Calculated properties

Within PBEsol ΔSCF on HSE06 geometries, an O atom (bonded to 2 Si at 1.60 to 1.63 Å with an angle of 120°; at the interface) in a stack of SiO2 on 3C-SiC(001) (remark: atoms' shifts narrowly missed their lab check; one small model of the interface) is found to have an O 1s XPS peak shift towards higher binding energy from the average position inside the amorphous SiO₂ of -0.83 eV, an initial-state shift ΔE_B of the O 1s level relative to its mean in the interior of the amorphous SiO₂ of -0.02 eV and a final-state term of ΔE_B(O 1s) relative to the mean line inside the a-SiO₂ of -0.81 eV. Within ωB97X-D3(BJ), gaseous TiCl3(dmae)⁺ (doublet, rearranged, cation of: trichloro(2-dimethylaminoethoxo)titanium) is found to have a stockholder (Hirshfeld) charge on Ti of 0.49 e, a lowest Cl Hirshfeld atomic charge of -0.13 e, a most positive Hirshfeld charge on a single Cl atom of -0.08 e, a Hirshfeld spin density on Ti of 0.00 and a Hirshfeld ρ_s per Cl atom of 0.00. A pair made of tin incorporated on the gallium sublattice and iron incorporated on the gallium sublattice in wurtzite gallium mononitride (charge 0, spin 2, about Cs symmetry, nucleus: Ga with 4 N at 1.90 to 1.97 Å, 3.2 Å from the atom with the most spin, mean of 2 alike) was studied in PBEsol on HSE06 geometries, where its C_Q(⁶⁹Ga) equals -10.8 MHz and its spin density integrated over the atom's Voronoi cell equals 0.011 electrons. the reaction CH3NC(CH3)NCH* → CH3NC(CH3)N* + CH* on Al-terminated NiAl(100) was studied in rev-vdW-DF2 (remark: not checked against measurements), where its reaction energy E_rxn, non-interacting separate adsorbates equals -1.32 eV. the Si-O bond-breaking step in wet etching of Al silicate by aqueous HF (cluster model SiF₃-OAl(OH)₂(H₂O)) (3 added explicit waters, c(etchant) = 1 mol/L, along the associative path) was studied in r2SCAN-D4/SMD//B3LYP-D4 (remark: this method missed its lab check; the metal has fewer neighbors than in many solids, so may react far more easily than its film; the metal may hold too few waters; forms with a further bridge, which can be much lower, were left out), where its effective activation Gibbs energy at 25 °C (maximum rise above the lowest preceding minimum, reactants included) equals 38.5 kJ mol⁻¹ and its common logarithm of the transition-state theory (TST) rate per bond per second in 1 molar etchant at 25 °C equals 6.0. A surface N atom (bonded to H, and to C of the adsorbate; accepting 2 H bonds from N; 2.0 Å above the adsorbate-free surface's top heavy atom) beside reacted CO2 (turned into CHNO2 (with NH from the slab, on Ti)) on NH-terminated TiN(111) (1 ML of NH on the sites of the next N layer) (at a coverage of 1.08/nm²) was studied in RPBE ΔSCF on r2SCAN+rVV10 geometries (remark: its lab check passed, but had no case like this; an idealized termination; other products may be lower; the hole is probably overscreened in this small cell), where its BE(N 1s) relative to the Fermi edge with single-line experimental calibration equals 397.53 eV and its N 1s relative binding energy (substrate line set to zero) equals 0.31 eV. Within rev-vdW-DF2, the reaction COH* → OH* + C* on Si-terminated HfSi(210) (axes b < c < a) is found to have a d_TS(C-O), breaking bond of 1.96 Å, a TS imaginary mode frequency with a frozen slab (absolute value) of 358 1/cm, a q_Bader(ads) at the TS of -1.94 e and an E_ZPE(TS) − E_ZPE(IS) of -0.08 eV. Within r2SCAN+rVV10 on rescaled PBEsol geometries, elemental rhodium(210) (Fm3̄m) (vicinal to (110), no surface reconstruction) (remark: not checked against measurements; run without spin, though a magnetic state lies lower) is found to have an E_vac − E_F of 4.66 eV. As measured, Rh (fcc, Fm-3m) has a work function of 4.98 eV (298 K). A surface Zn atom (bonded to 3 O, and to C of the adsorbate; 1.0 Å below the adsorbate-free surface's top heavy atom) beside reacted GaEt3 (split into C4H10Ga (on O) and C2H5 (on Zn)) on hydroxyl-terminated wurtzite ZnO(0001) with bridging OH at a surface density of 5.6 nm⁻² (at a coverage of 0.92/nm²) was studied in r2SCAN ΔSCF on r2SCAN+rVV10 geometries (remark: its lab check passed, but had no case like this; the slab has an unscreened polarization field; the slab's own field lowers the top's lines by roughly 0.2 eV against the substrate's; other products may be lower), where its Zn 2p3/2 relative binding energy (substrate line set to zero) equals -0.13 eV and its initial-state component of the Zn 2p3/2 binding energy shift with respect to the substrate line equals 0.15 eV. A surface Ir atom (bonded to H and 9 Ir; level with the adsorbate-free surface's top heavy atom; one of 2 alike) beside the adsorbed product of the step AlHMe2 → AlMe2* + H* on bare Ir(111) (coverage 0.98 per nm²) was studied in r2SCAN ΔSCF on r2SCAN+rVV10 geometries (remark: its lab check passed, but had no case like this; the product may have lower forms), where its BE(Ir 4f7/2) relative to the Fermi edge with single-line experimental calibration equals 60.34 eV, its Ir 4f7/2 relative binding energy (substrate line set to zero) equals -0.47 eV, its initial-state component of the Ir 4f7/2 binding energy shift with respect to the substrate line equals -0.47 eV and its final-state (screening) contribution to the Ir 4f7/2 binding energy shift from the substrate line equals 0.00 eV. Within hybrid DFT (HSE06), bismuth incorporated on the zinc sublattice in ordered Mg₀.₅Zn₀.₅O (Pmc2₁) (alloy with an ordered atomic arrangement) (remark: spin-orbit coupling matters here, and is left out; the host's gap may be too narrow) is found to have a (3+/2+) CTL above the VBM of 0.35 eV, a (3+/2+) CTL below the CBM of 3.52 eV, a (2+/+) CTL above the VBM of 0.75 eV and a (2+/+) CTL below the CBM of 3.11 eV. Within harmonic transition-state theory on RPBE//rev-vdW-DF2, the reaction Si₃H₈* → SiH₃SiH₂SiH₂* + H* on Si-terminated TaSi₂(101̄2) precovered with 7.9 CH₃O per nm² (lateral cell area: 1.53 nm²) (remark: the surface itself rearranges; the layer rearranges into a lower form than its reference; an adsorbed state may be short-lived; it may split as it lands; the layer has a lower arrangement that the search missed; counts from the reactant's rearranged layer; the top may be too high, as its layer is in a higher form than the reactant's; the search may have missed a lower arrangement of the layer; may include a further rebuilding of the surface; getting through the layer probably has a higher barrier; the reactant is unbound in this method, so this means little) is found to have a log10 k_fwd (s⁻¹) at 200 °C of -13.3, a log10 k_fwd (s⁻¹) at 300 °C of -9.2 and a log10 k_fwd (s⁻¹) at 400 °C of -6.2.